Calculations on a loss peak (mostly the symmetric C-H stretch of CH3 bonded to Si) in the infrared difference spectrum (after less before, reacting groups only, field normal to the surface, 20 cm-1 line width) of the step O-SiMe3* + BCl3 → O-BCl2* + SiMe3Cl (earlier: SiMe3(NMe2) binds at O-H and loses NMe2 as HNMe2) on Q³ α-cristobalite SiO<sub>2</sub>(101) surface (4.9 SiOH nm⁻²) (A<sub>cell</sub> = 1.6 nm²) with r²SCAN+rVV10 (remark: such values missed their lab check in r2SCAN+rVV10; the product may have lower forms) yield a harmonic wavenumber of 3010 cm-1.
With rev-vdW-DF2, we obtain for the band of the symmetric Mo-F stretch of F bonded to Mo (mixed with the motion of the slab's own bonds; one mode per cell) at the reacting site after the step N-H* + MoF6 → N-MoF5* + HF on β-Si3N4(0001) with 6.0 NH2 and 6.0 NH per nm² (1.5 nm² cell) (remark: such values missed their lab check in r2SCAN+rVV10; other bonds also changed, which the equation doesn't show; the product may have lower forms; less sure, as it couples to atoms that were held) a harmonic wavenumber of 627 cm-1.
Calculations on the band of the bend of SiH bonded to Ge and two Si (2 modes per cell) beside the reacting site before the step Si2H6(g) → Si2H5* + H* (at two bonded surface atoms (bare Ge and bare Ge)) on (110)-oriented silicon with hydrogen surface termination outside the reaction site (A<sub>cell</sub> = 1.3 nm²) with rev-vdW-DF2 yield a harmonic wavenumber (intensity-weighted mean) of 595 cm-1.
With rev-vdW-DF2, we obtain for the band of the Ru-C stretch of C bonded to O and Ru (one mode per cell) at the reacting site after the step Ni(CO)4 → Ni(CO)3* + CO* on bare ruthenium (0001) substrate (A<sub>cell</sub> = 1.0 nm²) (remark: such values missed their lab check in r2SCAN+rVV10; the product may have lower forms) a harmonic wavenumber of 472 cm-1.
Calculations on a nearest-neighbor O<sub>P</sub>–V<sub>Ga</sub> pair in 3C-GaP (charge -2, C3v symmetry, local vibrational mode: the highest of 2, 2-fold degenerate) with PBEsol at r²SCAN's lattice (remark: the cell may be too small) yield a harmonic wavenumber (64-site cell, one k-point) of 425 cm-1.
With PBEsol at r²SCAN's lattice, we obtain for a nearest-neighbor V<sub>N</sub>–H<sub>i</sub> pair in BN (No. 216) (charge 0, C3v symmetry, local vibrational mode: the only one, mainly a stretch of B-H) a harmonic wavenumber of 3100 cm-1.
Calculations on the band of the C-H stretch of CH3 bonded to N (the higher in wavenumber of 2 such; 2 modes per cell) at the reacting site before the step NMe2* → NMe* + CH3* (earlier: NMe2 is adsorbed alone) on bare molybdenum (110) substrate (A<sub>cell</sub> = 1.1 nm²) with rev-vdW-DF2 (remark: such values missed their lab check in r2SCAN+rVV10) yield a harmonic wavenumber (intensity-weighted mean) of 2897 cm-1.
With RPBE at r²SCAN's lattice, we obtain for a nearest-neighbor Al<sub>Zn</sub>–V<sub>Zn</sub> pair in zincblende ZnSe (No. 216) (charge -1, Cs symmetry, local vibrational mode: the 3rd highest of 3) a harmonic wavenumber (64-site cell, one k-point) of 331 cm-1.
Calculations on a nearest-neighbor O<sub>P</sub>–Si<sub>In</sub> pair in zincblende InP (No. 216) (charge 0, Cs symmetry, local vibrational mode: the 7th highest of 8, in a phonon gap) with DFT (r2SCAN) (remark: its lab check passed, but had no case like this) yield a harmonic wavenumber of 243 cm-1, a harmonic wavenumber (¹⁸O in place of ¹⁶O at the defect's O) of 239 cm-1 and a harmonic wavenumber (³⁰Si in place of ²⁸Si at the defect's Si) of 242 cm-1.
Calculations on the band of the skeletal bend at N bonded to two C and two Ga (mixed with the skeletal bend at Ga bonded to four N; rock of CH3 bonded to N; the higher in wavenumber of 2 such; one mode per cell) at the reacting site after the step Hf(NMe2)4 → Hf(NMe2)3* + NMe2* on GaN(10-10) (bare) (A<sub>cell</sub> = 1.0 nm²) with rev-vdW-DF2 (remark: the product may have lower forms) yield a harmonic wavenumber of 499 cm-1.
Calculations on a nearest-neighbor F<sub>O</sub>–Si<sub>Hf</sub> pair in HfSiO<sub>4</sub> (No. 141) (charge 0, C1 symmetry, local vibrational mode: the only one, mainly a stretch of Si-F, in a phonon gap) with RPBE at r²SCAN's lattice (remark: its lab check passed, but had no case like this) yield a harmonic wavenumber of 797 cm-1.
With rev-vdW-DF2, we obtain for the band of the symmetric Hf-Cl stretch of Cl bonded to Hf (mixed with the Zn-S stretch of SH bonded to Hf and Zn; one mode per cell) at the reacting site after the step S-H* + HfCl4 → S-HfCl3* + HCl on zinc-blende ZnS(110), with one H2S for each top Zn, a third of them split into SH and H (1.2 nm² cell) (remark: the product may have lower forms) a harmonic wavenumber of 357 cm-1.